[DFT (PBEsol)] fluorite-type cobalt disilicide (#225), (111) surface, t_film = 12.3 Å: electron work function = 5.1 eV [experiment: CoSi2 (Fm-3m): work function 4.4 eV (approximate mid-value of reported values)]
[DFT (PBE)] Hf2NP (R-3m): atomic volume = 15 Å3/atom